At the rev-vdW-DF2 level, the band of the bend of OH bonded to Hf (mixed with the torsion of OH bonded to Si; one mode per cell) at the reacting site after the step O-HfCl3* + H2O → O-HfCl2(OH)* + HCl (earlier: HfCl4 binds at O-H and loses Cl as HCl) on SiO2(101) (α-cristobalite, 4.9 single silanols/nm²) (1.6 nm² per periodic cell) (remark: such values missed their lab check in r2SCAN+rVV10; the product may have lower forms) shows a harmonic vibrational frequency of 615 cm-1.

According to r2SCAN+rVV10, the band of the skeletal bend at Hf bonded to F and six O (mixed with the skeletal bend at W bonded to five F and two O; the 2nd highest in wavenumber of 4 such; one mode per cell) at the reacting site after the step O-H* + WF6 → O-WF5* + HF on hydroxylated m-HfO2(-111) (2.3 terminal OH and 2.3 μ-OH per nm²) (1.3 nm² per periodic cell) (remark: such values missed their lab check in r2SCAN+rVV10; the product may have lower forms) has a harmonic vibrational frequency of 571 cm-1 and a harmonic wavenumber ν̃ of the deuterated analogue (D instead of H) of 571 cm-1.

At the r2SCAN+rVV10 level, the band of the rock of CH3 bonded to C (mixed with the C-C stretch of CH3 bonded to C; rock of CH3 bonded to N; the lower in wavenumber of 2 such; 3 modes per cell) at the reacting site after the step Si-H* + Hf(NEtMe)4 → Si-Hf(NEtMe)3* + HNEtMe on H-passivated Si(111) surface with one H bonded to each top-layer Si (1.2 nm² per periodic cell) (remark: the product may have lower forms) shows an intensity-weighted centroid of the harmonic frequencies of 894 cm-1 and a harmonic wavenumber ν̃ of the deuterated analogue (D instead of H) of 739 cm-1.

According to r2SCAN, a nearest-neighbor C_Si–C_Si pair in beta-Si3N4 (space group P63/m, no. 176) (charge -2, Cs symmetry, further mode above the host's phonon bands: the only one, largest on an N with 2 Si as neighbours) (remark: further local modes may be missing) has a harmonic frequency of 1278 cm-1.